Calculated properties

As measured, ZrO2 (amorphous) has a mean surface energy of 0.7 J/m² (surface enthalpy, derived from calorimetric data). Calculations on antipolar orthorhombic ZrO₂(111) with r2SCAN yield a surface energy σ of 1.26 J m-2.
With r2SCAN, we obtain for MgV₂B₆(0001) [P6/mmm, no. 191] a surface energy σ of 1.70 J m-2.
Calculations on CsRbCd₂Br₆(11-23) [R32, no. 155] with r²SCAN+rVV10 yield a surface energy σ of 0.28 J m-2.
With r²SCAN+rVV10, we obtain for the (110) surface of CS2 [Cmce] a surface energy σ of 0.11 J m-2.
Calculations on the (001) surface of Ba2LaGaSe5 [Ima2] with r2SCAN yield a surface energy σ of 0.53 J m-2.
With r2SCAN, we obtain for the (10-17) surface of dolomite CaMg(CO3)2 [R-3] a surface energy σ of 0.73 J m-2.
Calculations on SbP(331) [Fm-3m, no. 225] with r2SCAN (remark: perhaps lowered by a distortion) yield a surface energy σ of 0.28 J m-2.
Calculations on MgBeSi(110) [F-43m, no. 216] with r2SCAN yield a surface energy σ of 1.18 J m-2.
With r2SCAN, we obtain for the (01-12) surface of W2Si3O12 [R-3c] (remark: perhaps lowered by a distortion) a surface energy σ of 0.76 J m-2.
With r2SCAN, we obtain for Hf₃TaN₄(100) [Pm-3m, no. 221] a surface energy σ of 1.62 J m-2.
Calculations on GeAs₂Se₄(0001) [R-3m, no. 166] with r²SCAN+rVV10 yield a surface energy σ of 0.17 J m-2.
With PBEsol, we obtain for the (001) surface of Nb2MoSe [P4/nmm] a surface energy σ of 0.10 J m-2.
Calculations on SeO₂(10-2) [P2₁, no. 4] with r²SCAN+rVV10 yield a surface energy σ of 0.32 J m-2.
Calculations on YMgHf₂N₄(001) [Imma, no. 74] with r2SCAN yield a surface energy σ of 1.40 J m-2.
Calculations on the (001) surface of Cd5Si2As6 [P212121] with r²SCAN+rVV10 yield a surface energy σ of 0.46 J m-2.
With r²SCAN+rVV10, we obtain for MgIn₂S₄(0001) [R-3m, no. 166] a surface energy σ of 0.13 J m-2.
With r²SCAN+rVV10, we obtain for Li₂AlB₂(0001) [R-3m, no. 166] a surface energy σ of 0.70 J m-2.
With r2SCAN, we obtain for the (112) surface of MnFeNi2B4 [Pmm2] a surface energy σ of 2.26 J m-2.
With r2SCAN, we obtain for Ra₂Pb(101) [Pnma, no. 62] a surface energy σ of 0.52 J m-2.
Calculations on BeCP₂(116) [I-42d, no. 122] with r²SCAN+rVV10 (remark: may be polar) yield a surface energy σ of 1.37 J m-2.
With r2SCAN, we obtain for BaCu₂(10-12) [P6/mmm, no. 191] a surface energy σ of 0.73 J m-2.
With r2SCAN, we obtain for CaY₂ReIrH₁₂(01-12) [R3m, no. 160] (remark: may be polar) a surface energy σ of 0.91 J m-2.
Calculations on SiCF₈(310) [P-43m, no. 215] with r²SCAN+rVV10 yield a surface energy σ of 0.04 J m-2.
With r²SCAN+rVV10, we obtain for the (10-10) surface of Bi2PTe3IBr2 [P31m] a surface energy σ of 0.49 J m-2.